DFT results

crystal  space group  case  method  theoretical Eg [eV]
Ca3PbH2  Cmcm  (110) surface, 6.9 Å film  HSEsol  0.00